With revPBE, we obtain for In2O3 (indium sesquioxide) [Pnma] a total-energy difference E − E_Ia-3 of 226.1 meV atom⁻¹.
Calculations on A-type yttrium(III) oxide with revPBE (remark: doubtful: it includes the strain energy of another functional's geometry) yield a total-energy difference E − E_Ia-3 of 83.71 meV atom⁻¹.
With r2SCAN, we obtain for A-type lanthanum(III) oxide (remark: doubtful: it includes the strain energy of another functional's geometry) a total-energy difference E − E_Ia-3 of -1.18 meV atom⁻¹.
With PW91, we obtain for A-type Lu2O3 [P-3m1] (remark: doubtful: it includes the strain energy of another functional's geometry) a total-energy difference E − E_Ia-3 of 93.43 meV atom⁻¹.
Calculations on hexagonal diamond elemental silicon [P6_3/mmc] with PBEsol yield a total-energy difference E − E_Ia-3 of -109.5 meV atom⁻¹.